Calculated properties

VTi$_2$ZrC$_4$ in C2/m (-3.6% biaxial strain in the (001) plane, other dimensions held) was studied in AM05 (remark: doubtful: the average over energy may be far from the value at the Fermi level itself, and can even change the other way), where its density of states within about 0.2 eV of the Fermi level equals 0.280 states/eV per atom.
Within MACE-MPA-0 (machine-learned potential), Cu$_2$VSc$_8$ in C2/m (remark: without LO-TO splitting) is found to have a highest zone-center phonon frequency of 223 cm-1.
OsBe$_4$Ge in F$\bar{4}$3m (on the lattice of Be4FeGe) was studied in MACE-MPA-0 (machine-learned potential), where its bulk modulus equals 353 GPa.
Sn$_2$MgSrSe$_4$ in Cmmm (+1.5% biaxial strain in the (100) plane) was studied in DFT (PBEsol), where its energy relative to the unstrained cell equals 3.654 meV/atom and its mean in-plane stress, positive in tension equals 1.520 GPa.
Cs2TlGaCl6 in P4/mmm (on the lattice of Cs2TlInCl6) was studied in DFT (r2SCAN), where its density of states within about 0.2 eV of the Fermi level equals 0.164 states/eV per atom.
Within DFT (PBEsol), In$_4$AgNi$_7$ in Imm2 is found to have a calculated band gap of 0.0 eV.
Within MACE-MPA-0 (machine-learned potential), Al$_4$Pd$_7$NiHf$_4$ in P$\bar{4}$3m is found to have a lowest optical phonon at the zone centre (negative if imaginary) of 22.84 cm⁻¹.
Within hybrid DFT (HSE06), NbYPb$_2$O$_6$ in C2/m is found to have an onset of strong absorption (10 per μm) of 4.370 eV, a reflectance at 589 nm of 16.45 %, a refractive index at 589 nm of 2.364, an extinction coefficient at 589 nm of 0.000, a refractive index at 193 nm of 2.432 and an extinction coefficient at 193 nm of 1.569.
Within SCAN, NiPtTi$_2$Ge$_2$ in R3m is found to have a formation energy of -1.0 eV/atom.
Within DFT (LDA), CdH$_2$ in Pbcn is found to have a volume of 11 Å³/atom.
Within TASK, ordered ZnGe$_{0.5}$Si$_{0.5}$N$_2$ in I$\bar{4}$2m is found to have a hole mass (harmonic mean over directions) of 1.170 m_e.
Within WC, BiPbSe$_2$F in P4/nmm is found to have a volume of 24 Å³/atom.
Zn$_2$Au$_4$FeMn in P4/mmm was studied in DFT (LDA), where its density of states within about 0.2 eV of the Fermi level equals 0.530 states/eV per atom, its spin polarisation near the Fermi level equals -44.28 % and its largest spin moment on one atom equals 3.948 μB.
Within optB88-vdW, B2 RuGa in Pm-3m is found to have a density of states within about 0.2 eV of the Fermi level of 0.959 states/eV per atom and a mean Fermi velocity of 4.599 10⁵ m/s.
Within DFT (r2SCAN), ordered BaMg$_2$Zn$_{0.5}$Cd$_{0.5}$Cu in P4mm is found to have a volume of 26 Å³/atom.
Within DFT (PBEsol), PbTiAs2O8 in C2/m (+4.5% biaxial strain in the (010) plane, other dimensions held) is found to have an energy relative to the unstrained cell of 18.29 meV/atom and a mean in-plane stress, positive in tension of 4.628 GPa.
Within hybrid DFT (HSE06), ZnCu$_2$Ag$_2$ in R$\bar{3}$m is found to have a volume of 15 Å³/atom.
Within DFT (PBEsol), Ti$_3$Ta$_4$ in P6/mmm (remark: doubtful: the cell is unstable against strain in DFT) is found to have an elastic constant C44 of 17.51 GPa, a Poisson's ratio (Hill average) of 0.424, a longitudinal speed of sound in a polycrystal of 4.010 km/s, a transverse speed of sound in a polycrystal of 1.454 km/s and an elastic Debye temperature of 191.5 K.
Within N12, CoMo in R$\bar{3}$m (remark: not the ground state) is found to have a net magnetic moment of 0.1 μB/atom.
MgZn6S6Se in R3m (-1% biaxial strain in the (0001) plane) was studied in DFT (r2SCAN), where its lattice constant a equals 3.824 Å, its lattice constant c equals 66.77 Å, its density equals 4.054 g/cm³, its mean distance to the nearest neighbour equals 2.339 Å, its shortest distance from S to its first shell of neighbours equals 2.319 Å and its longest distance from S to its first shell of neighbours equals 2.450 Å.
Within DFT (r2SCAN), SnCdTlKSe$_4$ in I222 is found to have a volume of 29 Å³/atom.
Al$_2$Cu$_5$ in I4/mmm (at 2.5 GPa) was studied in DFT (PBEsol), where its volume equals 12 Å³/atom.
Within PBEsol+U+D3(BJ), Ba3SrCu4O8 in Cm (+3% biaxial strain in the (010) plane) is found to have a calculated band gap of 0.0 eV.
Nb8Ni3Au in C2/m was studied in DFT (PBEsol) (remark: without LO-TO splitting), where its highest zone-center phonon frequency equals 260 cm-1.